r2SCAN predicts that trigonal LaHfSbO6 (P-31c) (300 K) has a κ_lat (a axis) of 6.3 W m-1 K-1, a κ_L,b of 6.3 W m-1 K-1 and a lattice thermal conductivity κ_l in the c direction of 4.5 W m-1 K-1.

HSE06+SOC predicts that negative charge carriers (e⁻) in tetragonal La2ReO5 (I4/m) has a (PF/τ)_max (300 K) of 8.7 ×10¹⁰ W/(m K² s), a (PF/τ)_max (600 K) of 15 ×10¹⁰ W/(m K² s) and a (PF/τ)_max (900 K) of 25 ×10¹⁰ W/(m K² s).

r2SCAN+U gives BaVSi2O7 (Cmcm) (at 300 K) a cubic force at classical thermal amplitudes (% of harmonic) of 14, a % of heat-carrying phonon scattering from 4ph processes of 11 and a wave-like tunneling share of κ_L in percent of 6.

r2SCAN+rVV10 gives cubic caesium hexachloroplumbate(IV) (Fm-3m) (300 K) a 50% quantile of the κ_L-weighted phonon frequency distribution for a 100 nm grain size of 30 cm^-1 and a 90% quantile of the κ_L-weighted phonon frequency distribution for a 100 nm grain size of 74 cm^-1.

r2SCAN+rVV10 predicts that monoclinic C4H10Hg2O6P2 (P21/c) has a maximum phonon frequency of 3072 cm^-1, a highest longitudinal-optic mode frequency at the Brillouin zone centre of 3072 cm^-1, an arithmetic mean of the phonon frequencies of 990 cm^-1, a Debye temperature θ_D from the average phonon frequency of 1899 K, a largest frequency gap in the phonon band structure of 1281 cm^-1 and a vibrational zero-point energy of 184.1 meV atom⁻¹.

r2SCAN gives BaSbO2Cl (Cmcm) (at 600 K) a κ_L ∥ a (within one 100 nm grain) of 1.4 W m-1 K-1, a single-grain lattice thermal conductivity κ_l (b axis, 100 nm grain) of 0.65 W m-1 K-1 and a single-grain lattice thermal conductivity κ_l (c axis, 100 nm grain) of 3.3 W m-1 K-1.

r2SCAN gives LaSnSbO6 (P312) a Frohlich constant for electrons of 2.17, an electron polaron binding energy of 128 meV, an electron polaron effective mass of 0.71 m₀ and an effective longitudinal optical phonon frequency of 57 meV.

HSE06+SOC predicts that negative charge carriers (e⁻) in tetragonal Ca5Si3 (I4/mcm) has a (PF/τ)_max (300 K) of 2.1 ×10¹⁰ W/(m K² s), a (PF/τ)_max (600 K) of 7.7 ×10¹⁰ W/(m K² s) and a (PF/τ)_max (900 K) of 14 ×10¹⁰ W/(m K² s).

r2SCAN predicts that tetragonal cadmium indium selenide (I-42m) has a hole Fröhlich polaron binding energy of 23 meV and an electron Fröhlich polaron binding energy of 11 meV.

r2SCAN+rVV10 predicts that orthorhombic diyttrium tritelluride (Fddd) (600 K) has a cubic force at classical thermal amplitudes (% of harmonic) of 27, a % of heat-carrying phonon scattering from 4ph processes of 10 and a wave-like tunneling share of κ_L in percent of 14.

r2SCAN+rVV10 gives orthorhombic Ba2NiZrS5 (Cmc21) (600 K) a lattice component of thermal conductivity (κ_l) of 1.0 W m-1 K-1, a lattice thermal conductivity κ_pure of isotopically pure material of 1.0 W m-1 K-1, a κ_L at 100 nm grain size of 0.88 W m-1 K-1, a phonon thermal diffusivity D_ph of 0.60 mm²/s, a C_V of 1.66 MJ/(m³ K) and an anharmonic linewidth/frequency (heat-capacity-weighted, %) of 6.6.

r2SCAN gives trigonal neodymium oxyselenide (P-3m1) (600 K) a lattice component of thermal conductivity (κ_l) of 6.2 W m-1 K-1, a lattice thermal conductivity κ_pure of isotopically pure material of 6.3 W m-1 K-1, a κ_L at 100 nm grain size of 4.6 W m-1 K-1, a phonon thermal diffusivity D_ph of 3.0 mm²/s, a C_V of 2.05 MJ/(m³ K) and an anharmonic linewidth/frequency (heat-capacity-weighted, %) of 3.0.

r2SCAN predicts that orthorhombic CdBe2Se3 (Fdd2) has a maximum phonon frequency of 536 cm^-1, a highest longitudinal-optic mode frequency at the Brillouin zone centre of 536 cm^-1, an arithmetic mean of the phonon frequencies of 243 cm^-1, a Debye temperature θ_D from the average phonon frequency of 467 K, a largest frequency gap in the phonon band structure of 139 cm^-1 and a vibrational zero-point energy of 45.2 meV atom⁻¹.

HSE06+SOC predicts that negative charge carriers (e⁻) in t-sodium tetrathiophosphate has a thermopower S with 1e+18 carriers/cm³ at 600 K of -516 uV/K, a thermopower S with 1e+19 carriers/cm³ at 600 K of -320 uV/K, a thermopower S with 1e+20 carriers/cm³ at 600 K of -141 uV/K and a thermopower S with 1e+21 carriers/cm³ at 600 K of -44 uV/K.

r2SCAN predicts that tetragonal SrAu2Si2 (I4/mmm) has a median phonon energy weighted by contribution to the resistivity at 77 K of 6.9 meV.

r2SCAN+rVV10 gives triclinic SrBi5O9 (P1) an E_form of -1.49 eV per atom.

r2SCAN gives hexagonal K6CdO4 (P63mc) a root-mean-square displacement of K along one axis at 298 K of 0.136 Å, a root-mean-square displacement of Cd along one axis at 298 K of 0.101 Å and a root-mean-square displacement of O along one axis at 298 K of 0.125 Å.

r2SCAN+U gives triclinic BiMnO(AsO4) (P-1) (600 K) a lattice component of thermal conductivity (κ_l) of 1.7 W m-1 K-1, a lattice thermal conductivity κ_pure of isotopically pure material of 1.7 W m-1 K-1, a κ_L at 100 nm grain size of 1.4 W m-1 K-1, a phonon thermal diffusivity D_ph of 0.60 mm²/s, a C_V of 2.75 MJ/(m³ K) and an anharmonic linewidth/frequency (heat-capacity-weighted, %) of 5.9.

r2SCAN predicts that zinc monoselenide has an average on-site IFC (Zn) of 99 N/m and an average on-site IFC (Se) of 141 N/m.

r2SCAN predicts that Ca2Pt2Ga (C2/c) has a mean vibrational wavenumber of the Ca sublattice of 168 cm^-1, a mean vibrational wavenumber of the Pt sublattice of 94 cm^-1 and a mean vibrational wavenumber of the Ga sublattice of 156 cm^-1.

r2SCAN predicts that rhombohedral Y3O3Se (R-3) has a static dielectric constant ε_0 of 14.9.

r2SCAN+SOC predicts that rhombohedral Sb4Se3 (R-3m) (remark: The undoped crystal's own electrons and holes change the coefficient by 10 μV/K or more up to 10¹⁹ per cm³ at 300 K, up to 10²⁰ at 600 K and up to 10²⁰ at 900 K, and the second set's often at heavier doping and lower temperature too. Those values hang on the gap, and on giving electrons and holes the same relaxation time. r2SCAN usually makes a gap too narrow. HSE06 gives these bands a gap of 0.04 eV) has an intrinsic a-axis conductivity per unit relaxation time (σ_a/τ) at T = 300 K of 1.9 ×10¹⁸ per Ω m s, an intrinsic a-axis conductivity per unit relaxation time (σ_a/τ) at T = 600 K of 7.8 ×10¹⁸ per Ω m s, an intrinsic a-axis conductivity per unit relaxation time (σ_a/τ) at T = 900 K of 16 ×10¹⁸ per Ω m s, an undoped electrical conductivity over relaxation time along the c axis at 300 K of 1.1 ×10¹⁸ per Ω m s, an undoped electrical conductivity over relaxation time along the c axis at 600 K of 4.7 ×10¹⁸ per Ω m s and an undoped electrical conductivity over relaxation time along the c axis at 900 K of 10 ×10¹⁸ per Ω m s.

r2SCAN+rVV10 predicts that cubic lithium iodide (Fm-3m) has a constant-volume specific heat capacity at 298 K of 0.358 J g⁻¹ K⁻¹.

HSE06+SOC predicts that ThOS (P4/nmm) has a n_i at 900 K of 3.4e+14 cm⁻³.